DFT results

According to MACE-MPA-0 (machine-learned potential), Sc4Nb3Se (Cmmm) has an energy of formation of 0.17 eV per atom.
At the r²SCAN level, Hf<sub>2</sub>TiN<sub>2</sub> (No. 160) (on the lattice of Hf2ZrN2) shows a mean distance to the nearest neighbour of 2.227 Å and a mean distance from the Ti site to its 6 nearest neighbours of 2.291 Å.